With HISS + one-dimensional multiphonon theory with HSE06 coupling, we obtain for Mg on Si's site next to a vacancy of Si in 4H-SiC (P63mc) (on the quasi-cubic site of Si and the quasi-cubic site of Si, net spin 0 μB at charge 0 and 1 μB at charge -1, in a metastable form at charge 0) (remark: the same atoms are lower as another defect; may be a broken-symmetry spin state; from an extrapolated curve; near or past the s-wave limit, so it only shows fast capture; depends on where the coupling is taken; such values missed their lab check badly, and real capture can be far faster) a direct NMP hole capture cross section, 300 K, charge state -1 of 9.2e-14 cm².

Calculations on BAs (F-43m) (in uniaxial strain normal to (110), lateral lattice held) with RPBE (remark: not checked against measurements) yield a theoretical strength in uniaxial strain, taken at the first true-stress peak of 29.7 GPa and a critical engineering strain ε$_c$ at peak tensile stress of 24 %.

With LAK on r2SCAN geometries, we obtain for a Zn atom (neighbours O at 1.95, 1.96 and 2.03 Å; H at 1.68 Å; nearest metal Zn at 2.98 Å; 1.68 Å from the defect) at an O vacancy holding one H (charge +1; as H on metal; the missing O was bonded to 2 In and 2 Zn; nearest metals Zn at 1.9 Å, In at 2.2 Å, In at 2.4 Å, Zn at 2.7 Å and Zn at 3.6 Å) in amorphous In-Zn-O with In:Zn = 1:5 (remark: such values missed their lab check; a learned potential made the glass) a C_Q (e²qQ/h) of ⁶⁷Zn of 13.4 MHz and an asymmetry parameter of the nuclear quadrupole interaction of 0.61.

With harmonic transition-state theory on RPBE//rev-vdW-DF2, we obtain for the reaction Si2H6* → SiH3SiH2* + H* on Ni/Si-terminated NiSi(111) precovered with 6.9 Cl per nm² (1.16 nm² cell) (remark: the surface itself rearranges; any barrier to entering the layer is left out) a log10 of the reactive sticking probability at 300 °C, assuming no blocking by the layer of -12.1.

With DFT-r2SCAN, we obtain for the recoil ejection of Br from the surface of initially bare Al(111), then modified (added Br: 1.2 per nm²) (kick along the outward normal to the Br atom, which has 1 Br-Al bond to the surface and is outermost, 0.83 nm² cell at 0 K) a Br–Al internuclear separation for the bond holding it to the surface before the recoil is applied of 2.37 Å, a pre-recoil Bader charge Q$_B$ of the Br that receives the kick of -0.78 e and an average Bader charge on the bonded Al neighbours prior to recoil of 0.74 e.

Calculations on an O atom (bonded to 3 Ga at 1.86 to 1.89 Å) in amorphous indium gallium zinc oxide with an atomic ratio of In:Ga:Zn = 2:3:1 (pristine, quenched model 5) with r2SCAN with semicore states (remark: such values missed their lab check; a learned potential made the glass) yield a ¹⁷O quadrupolar coupling constant C_Q of 4.46 MHz.

With DFT-PBEsol, we obtain for randomly placed W atoms on Rh sites in Rh (Fm-3m) (2.9 per 100 lattice sites) a closest W···W contact of 2.84 Å, a minimum W–Rh nearest-neighbor distance of 2.57 Å and a closest Rh···Rh contact of 2.63 Å.

With RPBE//rev-vdW-DF2, we obtain for the reaction RuF₅* + AlCl₃* → AlCl₃F* + RuF₄* on the Al/Ru-terminated RuAl(110) surface (remark: the path may rise further; only an estimate, as no saddle converged; further bonds break past the saddle) a transition-state energy relative to the separately adsorbed reactants of 0.39 eV.

Calculations on a Cl atom (in Cl3W; bonded to W) of reacted WCl6 (split into Cl3W (on Si and Ti) and 3 × Cl (on Ti)) on clean C54 TiSi$_2$(001) surface (0.64 nm⁻² coverage) with r2SCAN on r2SCAN+rVV10 geometries (remark: the thin slab distorts; the surface is metastable, as it has a lower form; other products may be lower) yield a Bader effective charge of chlorine in the ground state of -0.54 e.

Calculations on a shorted FeCAP made of (001)-oriented Pca21 ZrO$_2$ and Mo(110) electrodes (8 cation planes thick, bcc Mo strained to fit the film, abrupt single-domain model, polarization counted from cubic fluorite, with 1/2 O removed and 1/2 N added for each outermost cation at its top interface, polarized away from the top interface) with PBEsol with a finer k-mesh on r2SCAN+rVV10 geometries (remark: not checked against measurements; includes any change in the interface's reconstruction) yield an energy change from the stoichiometric interface (relative to O2 and N2 at 0 K, uncorrected) of 2.07 eV per O replaced.

With B3LYP-D4/C-PCM, we obtain for the cleavage of the W–O bond by HBr in water for the WO$_2$(OH)-OWO$_2$OH cluster model of WO$_3$ (1 M pre-complexed etchant, +3 explicit H2O, new metal-ligand bond forms first) (remark: this method missed its lab check; the metal has fewer neighbors than in many solids, so may react far more easily than its film; the metal may hold too few waters; ωB97M-V's barriers on metals are below measured ones; forms with a further bridge, which can be much lower, were left out) a free energy rise between the two structures that determine the ωB97M-V barrier (25 °C) of 49.3 kJ mol⁻¹.

With DFT-r2SCAN, we obtain for an O atom (bonded to 2 In and 1 Zn; 3.92 Å from the defect) at an O vacancy holding two H (charge +2; as one H on metal and a hydroxyl; the missing O was bonded to 1 In and 3 Zn; nearest metals Zn at 1.7 Å, In at 1.9 Å, Zn at 2.2 Å, Zn at 2.7 Å and In at 3.3 Å) in amorphous In-Zn-O with In:Zn = 1:2 (remark: not checked against measurements; a learned potential made the glass; without the cell's charged background, about 0.2 eV higher per unit of positive charge; with the core hole its sign may differ) an O 1s binding energy shift in the initial-state approximation, relative to the O mean in the pristine film of -0.94 eV and an initial-state O 1s core-level binding energy shift relative to the same atom in the defect-free structure of 0.12 eV.

Calculations on a Ga atom (bonded to 5 O; 3.85 Å from the defect) at an O vacancy holding one H (charge +1; as H on metal; the missing O was bonded to 2 Ga; nearest metals Ga at 1.8 Å, Ga at 2.4 Å, Zn at 2.7 Å, Ga at 2.9 Å and Zn at 3.0 Å) in amorphous indium gallium zinc oxide with an atomic ratio of In:Ga:Zn = 1:4:1 with LAK on r2SCAN geometries (remark: such values missed their lab check; a learned potential made the glass) yield a C_Q (e²qQ/h) of ⁷¹Ga of 15.2 MHz.

With r2SCAN+rVV10//rev-vdW-DF2, we obtain for CH$_2$OH* ⟶ HCHO* + H* on the Si-terminated ZrSi$_2$(021) surface (c < a < b) (remark: the same calculation in rev-vdW-DF2 missed its lab check) an E$_{TS}$ − E$_{IS}$, with the adsorbed reactant as initial state of 0.84 eV.

Calculations on Ni_In at the In core of the 90° Shockley partial dislocation in In1 P1 (F$\bar{4}$3m, no. 216) (Burgers vector 1/6⟨112⟩, line along ⟨110⟩, glide plane (111), core structure: glide set, with the double-period reconstruction, one defect per 16.7 Å of line) with DFT-r2SCAN yield a nearest-neighbor distance of Ni at the dislocation core, charge state +2 of 2.20 Å, a net atomic charge of Ni at the dislocation core from Löwdin population analysis, charge state +2 of 0.64 e, a Hirshfeld moment on the Ni atom at the dislocation core (q = +2) of 0.73 μB, a distance of the lowest-energy site from the dislocation core centre, charge state +2 of 1.2 Å and a ΔV/V (Voronoi) of its most favorable site in the clean core (q = +2) of 4.5 %.

Calculations on WCl$_5$(thf) → WCl$_4$(thf) + Cl in the gas phase (thf: tetrahydrofuran) with B2GP-PLYP-D3(BJ)//ωB97X-D3(BJ) (remark: not checked against measurements) yield a bond strength (BDE, 0 K) of 2.92 eV.

Calculations on Ga on Hf's site next to interstitial H in HfZrO4 (Pc) (polar orthorhombic phase, Hf and Zr in alternate (001) planes, charge -1, spin 1/2, about C1 symmetry, nucleus: O with 1 Ga at 1.99 Å, 2 Zr at 2.17 to 2.21 Å and 1 Hf at 2.23 Å, 1.99 Å from the atom with the most spin) with r2SCAN on HSE06 geometries (remark: this charge is never the stable one; the sign means little, as η is near 1) yield a C$_Q$(¹⁷O) of -1.46 MHz.

Calculations on an O atom (bonded to 2 Ga and 1 Zn at 1.83 to 2.01 Å) in amorphous Ga-Zn-O with Ga:Zn = 1:1 (pristine, quenched model 7) with r2SCAN with semicore states (remark: such values missed their lab check; a learned potential made the glass) yield a ¹⁷O quadrupolar coupling constant C_Q of 4.96 MHz.

With DFT-r2SCAN, we obtain for the C$_{As}$–Te$_{As}$ pair in CuAu-type InGaAs$_2$ (In and Ga in alternate (001) planes (the real alloy is mostly random), charge 0, Cs symmetry, atom: the defect's C, with 2 Ga and 2 In as neighbours) an Einstein frequency along the stiffest axis (all other atoms fixed) of 556 cm⁻¹, a middle principal Einstein frequency of the atom with the rest of the lattice held fixed of 527 cm⁻¹ and a single-atom vibrational frequency in the softest direction with all other atoms frozen of 505 cm⁻¹.

With rev-vdW-DF2, we obtain for HI on Ru(0001) with 2.0 preadsorbed CH$_2$CHCHCH$_2$ per nm² (in-plane cell area 1.02 nm²) a nearest-neighbour I_ads–Ru_surf distance of 2.70 Å and an internal I-H bond length of the adsorbate of 1.76 Å.

Calculations on a freestanding TiO$_2$ thin film with (110) surfaces and 4 cation layers derived from the orthorhombic α-PbO$_2$-type structure (Pbcn) (indices for (a, b, c) = (4.5, 5.5, 4.9) Å, 2 H$_2$O(ads) per 35 Å² on each side) with r2SCAN+rVV10 (remark: not checked against measurements) yield a relative change in interlayer spacing from the bulk value for cation layers 1 and 2 (layer 1 at the surface, mean of the two faces) of 0.1 % and a relative change in interlayer spacing from the bulk value for cation layers 2 and 3 (layer 1 at the surface, mean of the two faces) of 0.1 %.

With TASK on r2SCAN geometries, we obtain for ZnSe (space group F-43m) doped with 3.4×10²⁰ cm⁻³ P occupying 1.56% of the Se sublattice (periodic dopants in charge state q = 0, undoped lattice parameters from r2SCAN, w/o SOC) (remark: the same calculation in HSE06 missed its lab check) an optical band gap widening of the undoped host with the same number of holes in the rigid-band model of 0.172 eV, an optical effective mass of the undoped host at the same hole concentration in the rigid-band approximation of 0.680 m_e and a rigid-band unscreened plasma energy of the pristine host at equal hole density of 0.834 eV.

With DFT-HSE06, we obtain for boron interstitial close to the SiO$_2$/Si$_3$N$_4$ interface (1.1 Å into the amorphous Si3N4 from interface 2, bonded to 1 N + 2 O at charge +3, bonded to 1 N + 1 O + 1 Si at charge -1) (remark: one site in one model; includes a wider rearrangement of the stack; its rebonding leaves an atom further out short of a bond; this method missed its lab check; includes rebonding) a 1D configuration coordinate offset ΔQ, charge states +3/+1 of 19.9 amu^½ Å.

With rev-vdW-DF2, we obtain for atomic H on Al–Co-terminated CoAl(110) in the presence of 13.2 adsorbed Al per nm² (in-plane cell area 0.91 nm²) (remark: this method missed its lab check on clean surfaces; the surface itself rearranges) an E$_{form}$ (ref. H$_2$(g)) of -0.42 eV and an adsorption energy difference from the bare surface (positive if weaker) of 0.32 eV.